DFT results

Compound, Space group, Method, Average volume per atom [Å^3/atom]
BaGeO, R-3m, vdW-DF2, 28.5
monoclinic Mo1 S8 W1 Zn2, "P2, no. 3", rVV10, 21.1